Computed values

Within r2SCAN with independent particles and HSE06's gap, where absorption reaches 1 per μm, HgZn$_{3}$Te$_{4}$ (Pmn2$_{1}$) (gap: HSE06, wavelength: 589, thickness: 500) is found to have a photon energy at α = 1 × 10⁴ cm⁻¹ of 1.73 eV. GeAsSe (Pnna) was studied in an optimally tuned hybrid with spin-orbit coupling, where its calculated electronic band gap equals 2.46 eV.